* OH-covered wurtzite CoO(0001) (5.7 bridging OH/nm²) as a model for the native oxide on Co, reaction C6H6N* + H2 → aniline + H* at a full inhibitor layer of aniline (bound by aniline + OH* → C6H6N* + H2O; 3.6 per nm²), in-plane cell area 1.40 nm², pressure of the gas 10 Pa: transition-state theory on rev-vdW-DF2//r²SCAN+rVV10 (remark: r2SCAN+rVV10 missed its lab check on layers' densities and losses; includes a rearrangement of the surface; the reference surface relaxed to a lower form; the surface rearranged as it relaxed; this method nearly closes the oxide's gap) log10 of the site-normalized net reaction rate in s⁻¹ at 150 °C, with competing channels neglected -2.3, log10 of the site-normalized net reaction rate in s⁻¹ at 250 °C, with competing channels neglected -1.3, log10 of the site-normalized net reaction rate in s⁻¹ at 350 °C, with competing channels neglected -0.7, log10 of the site-normalized net reaction rate in s⁻¹ at 450 °C, with competing channels neglected -0.2
* anatase-phase TiO2 in which germanium replaces 4 of the titanium atoms in 8 formula units, one SQS supercell relaxed to zero stress, P2221 symmetry, parent anatase axes, a ≤ b: DFT-PBEsol (remark: not checked against measurements) lattice parameter a 3.728 angstrom, unit-cell edge length b 3.728 angstrom, lattice parameter c 9.475 angstrom, V/f.u. 32.91 Å3
* the reaction CH3CNC* → CH3C* + CN* on Ni-terminated δ-Ni2Si(100) (axes b < a < c): rev-vdW-DF2 (remark: this method missed its lab check) Ea from the adsorbed reactant 0.72 eV
* β-Si3N4(0001) with 6.0 × 10¹⁴ cm⁻² OH and 6.0 × 10¹⁴ cm⁻² NH, reaction O-H* + HfCp2Cl2 → O-Hf(C5H5)Cl2* + CpH (HfCp2Cl2 = dichlorobis(cyclopentadienyl)hafnium), in-plane cell area 1.50 nm², pressure of the gas 10 Pa: transition-state theory on rev-vdW-DF2//r²SCAN+rVV10 (remark: this method missed its lab check on sticking probabilities; the slab has a lower form; with estimated vibrations) log10(k/s⁻¹) from the adsorbed state at 250 °C -1.8
* first intermediate in the aqueous cleavage of the Ge-O bond of GeCl(OH)2-OGeH3 (a cluster model of GeO2) by water, 3 further explicit waters, in pure water, associative path; at this point: adduct: B3LYP-D4/C-PCM distance between the central Ge and the leaving O 1.782 angstrom
* densified glassy SiO2, one triplet O2 molecule, one supercell's bottleneck, ring window of 8 Si + 8 O atoms, centered 1.65 Å from the nearest atom of the guest-free host, minimum contact distance d(O–O) = 2.43 Å: PBE0-D3(BJ) on r²SCAN+rVV10 geometries (remark: not checked against measurements; the glass is a bond-switching model; the search can miss sites where the gas takes an electron or reacts) permeation barrier (highest point on the lowest-barrier path through the glass, relative to the free gas) 1.46 eV, overall diffusion barrier along the optimal minimum-energy path (MEP) through the glass, referenced to the lowest-energy site 1.57 eV
* W(110) (clean surface), MoOCl4 adsorbed on a full inhibitor layer of trimethoxy(propyl)silane (bound by Si(nPr)(OMe)3 → SiC5H13O2* + CH2O* + ½ H2; 2.0 per nm²), supercell area of 1.48 nm²: optB88-vdW//r²SCAN+rVV10 (remark: not checked against measurements; the adsorbed precursor is ionized, so this holds only at about one per cell) E_ads of the molecule (negative = bound) -2.80 eV
* reaction Al(CH3)(Cp)* → Al(Cp)* + CH3* on Al/Ir-terminated IrAl(110): harmonic transition-state theory on RPBE//rev-vdW-DF2 log10 of the forward rate coefficient in s⁻¹ at 200 °C -4.6, log10 of the forward rate coefficient in s⁻¹ at 300 °C -1.6, log10 of the forward rate coefficient in s⁻¹ at 400 °C 0.6, log10(k_rev/s⁻¹) at 300 °C, per site at unit coverages -3.9
* aminated monoclinic HfO2(001), with 3.8 bridging NH2 and 3.8 bridging OH per nm², band of the antisymmetric Hf-O stretch of OH bonded to two Hf (mixed with the skeletal bend at Hf bonded to N and six O; 4 modes per cell), simulation cell of 1.1 nm²: DFT-PBEsol (remark: not checked against measurements; less sure, as it couples to atoms that were held; rough, from few k-points) IR band intensity per simulation cell (sum over both field directions parallel to the surface) 1600 km/mol
* ZrO2:Y (Pca2₁, 6.25% cation-site substitution, 1.56% of O sites vacant for charge balance), (001) thin film under -1% epitaxial strain, equal biaxial, one Zr30Y2O63 SQS supercell, single-domain, Cartesian 1 along the longest lattice vector of the polar cell, 3 along +P with fluorite as the zero of polarization: DFT-r2SCAN (remark: not checked against measurements) piezoelectric strain coefficient d33,f of a clamped thin film, normal to the film plane -2.57 pm/V
* Ruddlesden-Popper Ca3Zr2O7, (001) film at -2% biaxial strain, space group Cmc21: DFT (LDA) (remark: not checked against measurements) computed band gap 4.11 eV
* InGaZnO4 in P2/m, interstitial O, Ga and Zn ordered in rows, charge +1, spin 1/2, about Cs symmetry, nucleus: O with 1 O at 1.31 Å and 2 In at 2.27 Å, part of the defect, 1.31 Å from the atom with the most spin: DFT-HSE06 (remark: the state is in doubt) smallest-magnitude principal value of the ¹⁷O hyperfine tensor 41.0 MHz, oxygen-17 hyperfine interaction tensor eigenvalue with the middle absolute value 44.4 MHz, ¹⁷O principal hyperfine coupling constant (largest in magnitude) -188 MHz, core-polarisation term of the isotropic ¹⁷O HFCC 62.7 MHz
* CH2-bridged OSG (SiCOH) with CH2 at 25% of the bridging sites (modeled as Si32C16O48H32), one NO molecule, solute at rest in its lowest-energy site in one amorphous cell, centred 2.3 Å from the nearest atom of the solute-free host, minimum solute–host separation r(N–H) = 2.57 Å: r²SCAN+rVV10 (remark: the glass is a bond-switching model; the search can miss sites where the gas takes an electron or reacts) harmonic wavenumber ν̃ of the highest-frequency guest mode in a rigid glass matrix 1990 1/cm, rigid-host harmonic frequency ω of guest mode 2 (in descending order of frequency) 150 1/cm, guest harm. vib. freq. (3rd highest, glass fixed) 130 1/cm, 4th highest harmonic frequency of the guest (host atoms fixed) 110 1/cm, 5th highest harmonic frequency of the guest (host atoms fixed) 90 1/cm, 6th highest harmonic frequency of the guest (host atoms fixed) 50 1/cm
* carbon adatom on the (10-15) surface of ruthenium: RPBE//rev-vdW-DF2 (remark: the same calculation in rev-vdW-DF2 missed its lab check) formation energy with CH4(g) and H2(g) as reference states 1.41 eV
* single H2O inserted into amorphous In-Ga-Zn oxide (2:1:3 cation ratio) as an intact molecule or an OH pair, averaged over sites lining the voids: HISS (remark: a learned potential made the glass; not checked against measurements, and a related check on crystals missed) energy of two hydroxyls relative to the intact molecule -0.99 eV
* amorphous indium gallium zinc oxide with an atomic ratio of In:Ga:Zn = 2:1:2, Ga atom (bonded to 5 O at 1.86 to 2.09 Å), melt-quench model no. 1, without defects: HSE06 on r²SCAN geometries (remark: such values missed their lab check; a learned potential made the glass) ⁷¹Ga quadrupole coupling constant (C_Q) 27.1 MHz